Within r2SCAN+rVV10, Co on Cd's site in zinc-blende CdTe in F-43m is found to have a d_min(Co–Te), q = 0 of 2.62 Å, a displacement of Co from the lattice site in charge state 0 of 0.06 Å, a d_min(Co–Te), q = -1 of 2.58 Å and a displacement of Co from the lattice site in charge state -1 of 0.08 Å.